Calculated properties

Calculations on delafossite CuScO2 (R-3m) (temperature: 300) with Boltzmann equation in PET-MAD, on a structure that the potential relaxed and DFT didn't yield a wave-like tunneling fraction of κ$_{L}$ at 300 K from the Boltzmann transport equation with a machine learning potential of 1 %, a τ$_{4ph}$⁻¹/τ$_{tot}$⁻¹ for heat-carrying phonons at T = 300 K (machine-learned potential, Boltzmann equation) of 12 % and a MFP below which phonons contribute 50% of κ$_{lat}$ at 300 K (ML potential, BTE) of 90.1 nm.
Calculations on LiCu$_{2}$VS$_{4}$ (P-42m) (temperature: 300) with Boltzmann equation in PET-MAD, on a structure that the potential relaxed and DFT didn't yield a wave-like tunneling fraction of κ$_{L}$ at 300 K from the Boltzmann transport equation with a machine learning potential of 2 %, a τ$_{4ph}$⁻¹/τ$_{tot}$⁻¹ for heat-carrying phonons at T = 300 K (machine-learned potential, Boltzmann equation) of 13 % and a MFP below which phonons contribute 50% of κ$_{lat}$ at 300 K (ML potential, BTE) of 51.6 nm.
With Boltzmann equation in PET-MAD, on a structure that the potential relaxed and DFT didn't, we obtain for TlCuHfS3 (Cmcm) (temperature: 300) a wave-like tunneling fraction of κ$_{L}$ at 300 K from the Boltzmann transport equation with a machine learning potential of 10 %, a τ$_{4ph}$⁻¹/τ$_{tot}$⁻¹ for heat-carrying phonons at T = 300 K (machine-learned potential, Boltzmann equation) of 19 % and a MFP below which phonons contribute 50% of κ$_{lat}$ at 300 K (ML potential, BTE) of 5.8 nm.
With Boltzmann equation in PET-MAD, on a structure that the potential relaxed and DFT didn't, we obtain for scheelite-type BaWO4 (I41/a) (temperature: 300) a wave-like tunneling fraction of κ$_{L}$ at 300 K from the Boltzmann transport equation with a machine learning potential of 9 %, a τ$_{4ph}$⁻¹/τ$_{tot}$⁻¹ for heat-carrying phonons at T = 300 K (machine-learned potential, Boltzmann equation) of 12 % and a MFP below which phonons contribute 50% of κ$_{lat}$ at 300 K (ML potential, BTE) of 18.6 nm.
With Boltzmann equation in PET-MAD, on a structure that the potential relaxed and DFT didn't, we obtain for Cs$_{2}$TaSbO$_{2}$ (Cmc2$_{1}$) (temperature: 300) a wave-like tunneling fraction of κ$_{L}$ at 300 K from the Boltzmann transport equation with a machine learning potential of 17 %, a τ$_{4ph}$⁻¹/τ$_{tot}$⁻¹ for heat-carrying phonons at T = 300 K (machine-learned potential, Boltzmann equation) of 27 % and a MFP below which phonons contribute 50% of κ$_{lat}$ at 300 K (ML potential, BTE) of 7.7 nm.
Calculations on CsAgO$_{2}$ (Cmcm) (temperature: 300) with Boltzmann equation in PET-MAD, on a structure that the potential relaxed and DFT didn't yield a wave-like tunneling fraction of κ$_{L}$ at 300 K from the Boltzmann transport equation with a machine learning potential of 4 %, a τ$_{4ph}$⁻¹/τ$_{tot}$⁻¹ for heat-carrying phonons at T = 300 K (machine-learned potential, Boltzmann equation) of 17 % and a MFP below which phonons contribute 50% of κ$_{lat}$ at 300 K (ML potential, BTE) of 8.0 nm.
With Boltzmann equation in PET-OMat, on a structure that the potential relaxed and DFT didn't, we obtain for BaZr(BO3)2 (R-3) (temperature: 300) a wave-like tunneling fraction of κ$_{L}$ at 300 K from the Boltzmann transport equation with a machine learning potential of 21 %, a τ$_{4ph}$⁻¹/τ$_{tot}$⁻¹ for heat-carrying phonons at T = 300 K (machine-learned potential, Boltzmann equation) of 25 % and a MFP below which phonons contribute 50% of κ$_{lat}$ at 300 K (ML potential, BTE) of 3.1 nm.
Calculations on NaIrS$_{2}$ (R-3m) (temperature: 300) with Boltzmann equation in PET-MAD, on a structure that the potential relaxed and DFT didn't yield a wave-like tunneling fraction of κ$_{L}$ at 300 K from the Boltzmann transport equation with a machine learning potential of 1 %, a τ$_{4ph}$⁻¹/τ$_{tot}$⁻¹ for heat-carrying phonons at T = 300 K (machine-learned potential, Boltzmann equation) of 11 % and a MFP below which phonons contribute 50% of κ$_{lat}$ at 300 K (ML potential, BTE) of 58.8 nm.
Calculations on RbNa$_{2}$Ag$_{3}$Sb$_{2}$ (R-3m) (temperature: 300) with Boltzmann equation in PET-MAD, on a structure that the potential relaxed and DFT didn't yield a wave-like tunneling fraction of κ$_{L}$ at 300 K from the Boltzmann transport equation with a machine learning potential of 15 %, a τ$_{4ph}$⁻¹/τ$_{tot}$⁻¹ for heat-carrying phonons at T = 300 K (machine-learned potential, Boltzmann equation) of 13 % and a MFP below which phonons contribute 50% of κ$_{lat}$ at 300 K (ML potential, BTE) of 9.3 nm.
Calculations on O₆PdRh₂Sr (C2/m) (temperature: 300) with Boltzmann equation in PET-MAD, on a structure that the potential relaxed and DFT didn't yield a wave-like tunneling fraction of κ$_{L}$ at 300 K from the Boltzmann transport equation with a machine learning potential of 1 %, a τ$_{4ph}$⁻¹/τ$_{tot}$⁻¹ for heat-carrying phonons at T = 300 K (machine-learned potential, Boltzmann equation) of 5 % and a MFP below which phonons contribute 50% of κ$_{lat}$ at 300 K (ML potential, BTE) of 29.5 nm.
With Boltzmann equation in PET-OMAD, on a structure that the potential relaxed and DFT didn't, we obtain for Cs2PdAs2 (Cmcm) (temperature: 300) a wave-like tunneling fraction of κ$_{L}$ at 300 K from the Boltzmann transport equation with a machine learning potential of 19 %, a τ$_{4ph}$⁻¹/τ$_{tot}$⁻¹ for heat-carrying phonons at T = 300 K (machine-learned potential, Boltzmann equation) of 27 % and a MFP below which phonons contribute 50% of κ$_{lat}$ at 300 K (ML potential, BTE) of 7.7 nm.
With Boltzmann equation in PET-MAD, on a structure that the potential relaxed and DFT didn't, we obtain for CuCoO$_{2}$ delafossite (temperature: 300, grain: 20) a wave-like tunneling fraction of κ$_{L}$ at 300 K from the Boltzmann transport equation with a machine learning potential of 0.0 %, a τ$_{4ph}$⁻¹/τ$_{tot}$⁻¹ for heat-carrying phonons at T = 300 K (machine-learned potential, Boltzmann equation) of 11 %, a MFP below which phonons contribute 50% of κ$_{lat}$ at 300 K (ML potential, BTE) of 135.0 nm and a κ$_{l}$,avg (grain size 20 nm, 300 K, MLIP-BTE) of 18.45 W/m·K.